DFT results

## ordered Sr0.5Ca0.5YAu2Zn2 (C2/m), (001) in-plane biaxial strain of +2.4%, no out-of-plane cell relaxation
HISS results
theoretical band-gap energy: 0.00 eV

## NaAuBaSe2 (P2/c)
HSE06 results
theoretical band-gap energy: 2.87 eV

## PtSnO (P3m1)
vdW-DF3-opt2 results
theoretical band-gap energy: 0.00 eV

## Li2ScGaTe4 (I-4)
HSE06 results
theoretical band-gap energy: 2.24 eV

## RbLaSnBr6 (P312)
HSE03 results
theoretical band-gap energy: 4.08 eV

## half-Heusler ZrPdGe
PBEsol results
remark: doubtful
theoretical band-gap energy: 0.68 eV

## Ba4Ge3O10 (I4/mmm), -0.75% uniaxial deformation along [110]
HSE06 results
theoretical band-gap energy: 2.14 eV

## Ti2GaB6 (R-3m)
LDA results
theoretical band-gap energy: 0.00 eV

## ordered MgS0.6Se0.2Te0.2 (Imm2), shear strain of +4.5% between the [100] and [010] directions
CAM-B3LYP results
theoretical band-gap energy: 5.29 eV

## LiScS2 (I41/amd)
HSE06 results
theoretical band-gap energy: 2.28 eV

## MgZn2S3 (P3m1), on the lattice of MgZn2Se3
HSE06 results
theoretical band-gap energy: 2.87 eV

## Mn2OsAl3 (P4/mmm)
PBEsol+DMFT results
theoretical band-gap energy: 0.00 eV

## CaLaRu2Sn2 (P4mm), (001) in-plane biaxial strain of +4.5%, no out-of-plane cell relaxation
r2SCAN+SOC results
theoretical band-gap energy: 0.00 eV

## ordered Mo0.75W0.25 (Pm-3n)
PBEsol+DMFT results
theoretical band-gap energy: 0.00 eV

## TaV4W (F-43m)
HSE03 results
theoretical band-gap energy: 0.00 eV

## HfZrTiS6 (Cm)
HSEsol+SOC results
theoretical band-gap energy: 1.20 eV